DFT results

amorphous Hf57Zr43 oxide | r2SCAN with HSE06's shift (remark: a learned potential made the glass) | calculated band gap energy by the Tauc method: 5.177 eV | refractive index n at λ = 633 nm: 2.161
La0.4Zr0.32Hf0.28O1.26N0.36 glass | r2SCAN with HSE06's shift (remark: a learned potential made the glass) | calculated band gap energy by the Tauc method: 3.797 eV | refractive index n at λ = 633 nm: 2.237
Ge-S-Sb glass (36 at.% S and 27 at.% Sb, balance Ge) | r2SCAN with HSE06's shift (remark: a learned potential made the glass; this method failed a lab check: Tauc gap, between like materials) | calculated band gap energy by the Tauc method: 0.667 eV
Se-Te-Ge glass (18 at.% Te and 15 at.% Ge, balance Se) | r2SCAN with HSE06's shift (remark: a learned potential made the glass; this method failed a lab check: Tauc gap, between like materials) | calculated band gap energy by the Tauc method: 1.234 eV
amorphous Al53Si29B18 oxide | r2SCAN with HSE06's shift (remark: a learned potential made the glass) | calculated band gap energy by the Tauc method: 6.418 eV | refractive index n at λ = 633 nm: 1.561
silicon phosphorus magnesium oxide glass (Si0.75P0.17Mg0.08O2.005) | r2SCAN with HSE06's shift (remark: a learned potential made the glass) | calculated band gap energy by the Tauc method: 7.186 eV | refractive index n at λ = 633 nm: 1.478
SiAlON glass (25.3 at.% Si, 10.3 at.% Al, 61.2 at.% O and 3.2 at.% N) | r2SCAN with HSE06's shift (remark: a learned potential made the glass) | calculated band gap energy by the Tauc method: 6.462 eV | refractive index n at λ = 633 nm: 1.546
hafnium aluminum zirconium oxide glass (Hf0.59Al0.36Zr0.05O1.82) | r2SCAN with HSE06's shift (remark: a learned potential made the glass) | calculated band gap energy by the Tauc method: 5.402 eV | refractive index n at λ = 633 nm: 1.977
amorphous Si69Mg31 oxynitride with 50% N | r2SCAN with HSE06's shift (remark: a learned potential made the glass) | calculated band gap energy by the Tauc method: 5.090 eV | refractive index n at λ = 633 nm: 1.802
Se-Sb-As-Ge glass (30 at.% Sb, 18 at.% As and 7 at.% Ge, balance Se) | r2SCAN with HSE06's shift (remark: a learned potential made the glass; this method failed a lab check: Tauc gap, between like materials) | calculated band gap energy by the Tauc method: 1.052 eV
As-Te-Se glass (35 at.% Te and 28 at.% Se, balance As) | r2SCAN with HSE06's shift (remark: a learned potential made the glass; this method failed a lab check: Tauc gap, between like materials) | calculated band gap energy by the Tauc method: 0.946 eV
silicon strontium phosphorus oxide glass (Si0.55Sr0.23P0.22O1.88) | r2SCAN with HSE06's shift (remark: a learned potential made the glass) | calculated band gap energy by the Tauc method: 6.900 eV | refractive index n at λ = 633 nm: 1.547
aluminum phosphorus silicon oxide glass (Al0.61P0.28Si0.11O1.835) | r2SCAN with HSE06's shift (remark: a learned potential made the glass) | calculated band gap energy by the Tauc method: 6.560 eV | refractive index n at λ = 633 nm: 1.562
amorphous As36Ge11Se53 | r2SCAN with HSE06's shift (remark: a learned potential made the glass; this method failed a lab check: Tauc gap, between like materials) | calculated band gap energy by the Tauc method: 1.488 eV
SiAlON glass (24.3 at.% Si, 16.2 at.% Al, 32.7 at.% O and 26.8 at.% N) | r2SCAN with HSE06's shift (remark: a learned potential made the glass) | calculated band gap energy by the Tauc method: 5.192 eV | refractive index n at λ = 633 nm: 1.807
amorphous Si61Bi26Ga13 oxide | r2SCAN with HSE06's shift (remark: a learned potential made the glass) | calculated band gap energy by the Tauc method: 4.220 eV | refractive index n at λ = 633 nm: 1.757